Calculated properties

wurtzite GaN in #186, complex of O on the N site and H at an interstitial site (O_N–H_i), lowest-energy structure taken separately for each charge by HSE06 (remark: not checked against measurements) => change in defect formation energy at -1.5% volumetric strain under hydrostatic deformation, charge state 0 71 meV, change in defect formation energy at +1.5% volumetric strain under hydrostatic deformation, charge state 0 -70 meV, strain-induced shift in formation energy under -2% in-plane biaxial strain on (001), charge state q = 0 76 meV, strain-induced shift in formation energy under +2% in-plane biaxial strain on (001), charge state q = 0 -109 meV, ΔE_form (-1% strain, uniaxial stress ∥ [100], q = 0, most stable orientation) -2 meV, ΔE_form (+1% strain, uniaxial stress ∥ [100], q = 0, most stable orientation) -27 meV
monoclinic HfO2, Ir on the Hf site (Ir_Hf), lowest-energy structure taken separately for each charge by HSE06 (remark: not checked against measurements) => formation energy change ΔE_form at the VBM for defect charge -1 and a -1.5% hydrostatic change in cell volume 27 meV, formation energy change ΔE_form at the VBM for defect charge -1 and a +1.5% hydrostatic change in cell volume -2 meV, formation enthalpy change of the defect in charge state -1 with -2% equibiaxial strain in the (001) plane, Fermi energy at the valence-band edge -36 meV, formation enthalpy change of the defect in charge state -1 with +2% equibiaxial strain in the (001) plane, Fermi energy at the valence-band edge 42 meV, change in defect formation energy at -1% strain under uniaxial stress along [100], charge state -1, Fermi level at the VBM 52 meV, change in defect formation energy at +1% strain under uniaxial stress along [100], charge state -1, Fermi level at the VBM -50 meV
sapphire (Al2O3), complex of C on the O site and H at an interstitial site (C_O–H_i), lowest-energy structure taken separately for each charge by HSE06 (remark: not checked against measurements) => formation energy change ΔE_form at the VBM for defect charge +1 and a -1.5% hydrostatic change in cell volume 175 meV, formation energy change ΔE_form at the VBM for defect charge +1 and a +1.5% hydrostatic change in cell volume -175 meV, formation enthalpy change of the defect in charge state +1 with -2% equibiaxial strain in the (001) plane, Fermi energy at the valence-band edge 467 meV, formation enthalpy change of the defect in charge state +1 with +2% equibiaxial strain in the (001) plane, Fermi energy at the valence-band edge -264 meV, ΔE_form (-1% strain, uniaxial stress ∥ [100], q = +1, E_F at VBM, most stable orientation) 66 meV, ΔE_form (+1% strain, uniaxial stress ∥ [100], q = +1, E_F at VBM, most stable orientation) -66 meV
3C-SiC in F-43m, B on C's site, in its lowest form at each charge by HSE06 (remark: not checked against measurements) => formation energy change ΔE_form at the VBM for defect charge -1 and a -1.5% hydrostatic change in cell volume 116 meV, formation energy change ΔE_form at the VBM for defect charge -1 and a +1.5% hydrostatic change in cell volume -115 meV, formation energy relative to the unstrained crystal at -2% biaxial strain in the (001) plane, most stable orientation, defect charge -1, Fermi energy at the valence band edge 116 meV, formation energy relative to the unstrained crystal at +2% biaxial strain in the (001) plane, most stable orientation, defect charge -1, Fermi energy at the valence band edge -357 meV, ΔE_form (-1% strain, uniaxial stress ∥ [110], q = -1, E_F at VBM, most stable orientation) -16 meV, ΔE_form (+1% strain, uniaxial stress ∥ [110], q = -1, E_F at VBM, most stable orientation) -94 meV
diamond cubic Si in #227, Cd at a substitutional site (Cd_Si), lowest-energy structure taken separately for each charge by HSE06 => formation energy change ΔE_form at the VBM for defect charge -2 and a -1.5% hydrostatic change in cell volume 90 meV, formation energy change ΔE_form at the VBM for defect charge -2 and a +1.5% hydrostatic change in cell volume -91 meV, formation energy relative to the unstrained crystal at -2% biaxial strain in the (001) plane, most stable orientation, defect charge -2, Fermi energy at the valence band edge -54 meV, formation energy relative to the unstrained crystal at +2% biaxial strain in the (001) plane, most stable orientation, defect charge -2, Fermi energy at the valence band edge -502 meV, ΔE_form (-1% strain, uniaxial stress ∥ [110], q = -2, E_F at VBM, most stable orientation) -114 meV, ΔE_form (+1% strain, uniaxial stress ∥ [110], q = -2, E_F at VBM, most stable orientation) -116 meV